Computed values

The reaction CoCp(CO)2 → Co(CO)2* + C5H5* (CoCp(CO)2 = dicarbonyl(cyclopentadienyl)cobalt) on bare TiN(100) surface (simulation cell cross-section 1.16 nm²) was studied in r2SCAN+rVV10 (remark: the saddle may be that of another motion), where its QTAIM charge of the reacting Ti atom at the transition state equals 1.87 e, its QTAIM charge of the reacting N atom at the transition state equals -1.71 e and its QTAIM charge of the reacting Co atom at the transition state equals 0.34 e.